First-principles data

RuSr2TlO6 in C2/m | r²SCAN | ΔEf: -1.92 eV/atom
KHgAu(CN)3 in C2/m | GGA-PBEsol | ΔEf: 0.27 eV/atom
Be3BN3 in P63/mmc | GGA-PBE | ΔEf: -0.92 eV/atom
EuMnSi in P4/nmm | r²SCAN | ΔEf: -0.53 eV/atom